Computed values

Mo6SnPb (Pm-3); PET-OMat-S (machine-learned potential); energy relative to the composition-weighted average of Mo$_{3}$Sn and Mo$_{3}$Pb in their Pm$\bar{3}$n forms 2.447 meV atom⁻¹